Simulation summary

Q: What does r2SCAN meta-GGA give for a (001)-oriented surface of Cr5B2As (space group I4/mcm)?
A: The surface energy is 1.48 J/m².

Q: What does r2SCAN meta-GGA give for Cu3GaO3 (space group P-1)?
A: The volume is 11.4 Å³ per atom.

Task: estimate the r2SCAN meta-GGA result for layered α-LiAlO2.
Answer: density 3.42 g/cm³, energy above competing phases -82 meV/atom and cohesive energy 5.68 eV/atom
When it is measured, the density is 3.41 g/cm³ (α).

Task: estimate the r2SCAN meta-GGA result for Cd2Au2S3 (space group F222).
Answer: bulk modulus 58 GPa

Task: estimate the r2SCAN+U result for LaRu3V2O14 (space group C2).
Answer: shear modulus 55 GPa and Young's modulus 139 GPa

Task: estimate the r2SCAN meta-GGA result for NaAgSiF6 (space group P-31c).
Answer: energy of formation -2.89 eV per atom

Task: estimate the r2SCAN+rVV10 result for InBS3 (space group P21/c).
Answer: energy of formation -0.56 eV per atom

Q: What does r2SCAN+U give for La2FeVO6 (space group P21/c)?
A: The shear modulus is 74 GPa and the Young's modulus is 194 GPa.